1. amorphous Ga-Zn-O with Ga:Zn = 1:2, Zn atom (bonded to 4 O at 1.94 to 1.97 Å), defect-free, melt-quenched sample 5: DFT (r2SCAN) (remark: such values missed their lab check; a learned potential made the glass) electric quadrupole interaction constant C_Q(⁶⁷Zn) -19.3 MHz, η$_{Q}$ 0.86
2. a-In–Ga–Zn–O with cation ratio In:Ga:Zn = 2:3:1, Zn atom (bonded to 4 O; 2.32 Å from the defect) at an O vacancy (charge +2; the missing O was bonded to 1 In, 1 Ga and 1 Zn; nearest metals Zn at 2.3 Å, In at 2.4 Å, Ga at 2.6 Å, In at 3.0 Å and In at 3.2 Å): LAK on r²SCAN geometries (remark: such values missed their lab check; a learned potential made the glass; includes a lasting rearrangement of the glass; the sign means little, as η is near 1) electric quadrupole interaction constant C_Q(⁶⁷Zn) -15.1 MHz